{"formula": "TaCuAg₂Te₄", "sg": "P4̄2m, #111", "xc": "r²SCAN and r²SCAN+rVV10", "remark": "signs depend on the cell's orientation", "ions' part of the Pockels coefficient (r63) [pm/V]": 0.24, "ions' part of the Pockels coefficient (r41) [pm/V]": 0.55}
{"formula": "MnAlO(PO4)", "sg": "P21/c", "case": "at 600 K", "xc": "r²SCAN+U", "cubic forces at classical thermal displacements percent of harmonic": 19, "four phonon percent of heat carrying phonons scattering": 21, "tunnelling percent of conductivity": 25}
{"formula": "SrHf(BO3)2", "sg": "R-3", "xc": "r²SCAN", "rms displacement along one axis at 0 K (Sr) [Å]": 0.043, "rms displacement along one axis at 0 K (Hf) [Å]": 0.029, "rms displacement along one axis at 0 K (B) [Å]": 0.052, "rms displacement along one axis at 0 K (O) [Å]": 0.059}
{"formula": "NbNd₂KO₆", "sg": "C2/m, #12", "xc": "r²SCAN", "strongest infrared line [cm-1]": 322, "strongest infrared line's intensity [km/mol]": 977, "total infrared intensity [km/mol]": 8386, "highest polar longitudinal frequency [cm-1]": 843}